Simulation summary

Within r2SCAN+rVV10, the reaction N-H* + Ru(tmm)(CO)3 → N-Ru(CO)3(tmm·H)* (Ru(tmm)(CO)3 = tricarbonyl(trimethylenemethane)ruthenium) at a full inhibitor layer of pinacolborane (bound by HBpin + H* → BC6H12O2* + H2; 1.7 per nm²), less one molecule per cell, on a-Si3N4 with 4.3 NH2/nm² and 4.3 NH/nm² (1.16 nm² cell) (remark: one patch of a glass that a learned potential made; the slab has a lower form) is found to have a Bader charge of the reacting N atom at the transition state of -1.56 e, a Bader charge of the reacting H atom at the transition state of 0.40 e, a Bader charge of the reacting Ru atom at the transition state of 0.93 e and a Bader charge of the reacting C atom at the transition state of -0.11 e.
Within r2SCAN+rVV10, the reaction [C6H5N]H* + AlHMe2 → [C6H5N]AlHMe* + CH4 (AlHMe2 = hydridodimethylaluminium) at a full inhibitor layer of aniline (bound by aniline → C6H6N* + ½ H2; 4.5 per nm²) on TiN (100), bare (1.78 nm² cell) is found to have a Bader charge of the reacting N atom at the transition state of -1.55 e, a Bader charge of the reacting H atom at the transition state of 0.35 e, a Bader charge of the reacting Al atom at the transition state of 2.44 e and a Bader charge of the reacting C atom at the transition state of -0.53 e.
Within r2SCAN+rVV10, the reaction [C6H5N]H* + MoO2Cl2 → [C6H5N]MoOCl2(OH)* at a full inhibitor layer of aniline (bound by aniline → C6H6N* + H*; 3.6 per nm²) on clean CoSi2(111) surface with Si-Co-Si trilayer termination (1.10 nm² cell) (remark: an unconfirmed saddle) is found to have a Bader charge of the reacting N atom at the transition state of -1.60 e, a Bader charge of the reacting H atom at the transition state of 0.53 e, a Bader charge of the reacting Mo atom at the transition state of 1.96 e and a Bader charge of the reacting O atom at the transition state of -1.43 e.
The reaction [C6H6N]* + Ru(tmm)(CO)3 → [C6H6N]Ru(tmm)(CO)2* + CO (Ru(tmm)(CO)3 = tricarbonyl(trimethylenemethane)ruthenium) at a full inhibitor layer of aniline (bound by aniline → C6H6N* + H*; 1.7 per nm²) on clean, unfunctionalized surface of amorphous HfO2 (1.19 nm² cell) was studied in r2SCAN+rVV10 (remark: an unconfirmed saddle; one patch of a glass that a learned potential made), where its Bader charge of the reacting N atom at the transition state equals -1.31 e, its Bader charge of the reacting Ru atom at the transition state equals 0.85 e and its Bader charge of the reacting C atom at the transition state equals 1.11 e.
The reaction [C6H5N]H* + MoO2Cl2 → [C6H5N]MoOCl2(OH)* at a full inhibitor layer of aniline (bound by aniline + OH* → C6H6N* + H2O; 3.6 per nm²) on OH-terminated wz-CoO(0001), 5.7 bridge-bonded OH per nm², a model for cobalt's native oxide (1.40 nm² cell) was studied in r2SCAN+rVV10 (remark: an unconfirmed saddle; its electronic state is in doubt), where its Bader charge of the reacting N atom at the transition state equals -1.32 e, its Bader charge of the reacting H atom at the transition state equals 0.55 e, its Bader charge of the reacting Mo atom at the transition state equals 2.21 e and its Bader charge of the reacting O atom at the transition state equals -1.24 e.
The reaction [C6H5N]H* + InMe3 → [C6H5N]InMe2* + CH4 (InMe3 = trimethylindium) at a full inhibitor layer of aniline (bound by aniline + OH* → C6H6N* + H2O; 4.5 per nm²), less one molecule per cell, on amorphous Al2O3 with 7.2 OH/nm² (1.11 nm² cell) was studied in r2SCAN+rVV10 (remark: one patch of a glass that a learned potential made; the slab has a lower form), where its Bader charge of the reacting N atom at the transition state equals -1.60 e, its Bader charge of the reacting H atom at the transition state equals 0.37 e, its Bader charge of the reacting In atom at the transition state equals 1.36 e and its Bader charge of the reacting C atom at the transition state equals -0.44 e.
Within r2SCAN+rVV10, the reaction RuCpEt(CO)2 → RuC9H10O2* (in which its C bonds to the surface's N; RuCpEt(CO)2 = dicarbonyl(cyclopentadienyl)(ethyl)ruthenium) on distorted cubic TaN(100), bare (1.54 nm² cell) (remark: a structure isn't fully relaxed; the ideal slab's distortion is peculiar to this cell) is found to have a Bader charge of the reacting N atom at the transition state of -1.58 e and a Bader charge of the reacting H atom at the transition state of -0.03 e.
The reaction [C6H5N]H* + Ru(EtCp)2 → [C6H5N]Ru(EtCp)* + EtCpH (Ru(EtCp)2 = bis(ethylcyclopentadienyl)ruthenium) at a full inhibitor layer of aniline (bound by aniline + OH* → C6H6N* + H2O; 2.7 per nm²), less one molecule per cell, on amorphous MoO3 surface bearing 4.1 OH groups per square nanometer, a model of the native oxide on Mo metal (1.46 nm² cell) was studied in r2SCAN+rVV10 (remark: one patch of a glass that a learned potential made), where its Bader charge of the reacting N atom at the transition state equals -1.18 e, its Bader charge of the reacting H atom at the transition state equals 0.33 e, its Bader charge of the reacting Ru atom at the transition state equals 0.75 e and its Bader charge of the reacting C atom at the transition state equals -0.15 e.
Within r2SCAN+rVV10, the reaction C8H10N* + H2O → PhNMe2 + OH* at a full inhibitor layer of N,N-dimethylaniline (bound by PhNMe2 → C8H10N* + ½ H2; 1.9 per nm²) on bare Ru(0001) surface (1.57 nm² cell) is found to have a Bader charge of the reacting N atom at the transition state of -1.08 e, a Bader charge of the reacting O atom at the transition state of -1.16 e and a Bader charge of the reacting H atom at the transition state of 0.43 e.
The reaction [C7H18NO2Si]* + Ru(tmm)(CO)3 → [C7H18NO2Si]Ru(tmm)(CO)2* + CO (Ru(tmm)(CO)3 = tricarbonyl(trimethylenemethane)ruthenium) at a full inhibitor layer of (3-aminopropyl)triethoxysilane (bound by APTES + H* → SiC7H18NO2* + C2H6O; 0.7 per nm²) on SiOCH model surface of methylated a-SiO2 (2.8 Si-CH3/nm², 1.4 OH/nm²) (1.45 nm² cell) was studied in r2SCAN+rVV10 (remark: an unconfirmed saddle; one patch of a glass that a learned potential made; the slab may have a lower form), where its Bader charge of the reacting N atom at the transition state equals -1.04 e, its Bader charge of the reacting Ru atom at the transition state equals 0.89 e and its Bader charge of the reacting C atom at the transition state equals 1.06 e.
The reaction C6H6N* + H2O → aniline + OH* at a full inhibitor layer of aniline (bound by aniline + OH* → C6H6N* + H2O; 3.8 per nm²) on disordered RuO2 layer on Ru(0001), with 3.8 OH per nm² (a model of ruthenium's native oxide) (1.57 nm² cell) was studied in r2SCAN+rVV10 (remark: one patch of a glass that a learned potential made), where its Bader charge of the reacting N atom at the transition state equals -1.15 e, its Bader charge of the reacting O atom at the transition state equals -1.09 e and its Bader charge of the reacting H atom at the transition state equals 0.58 e.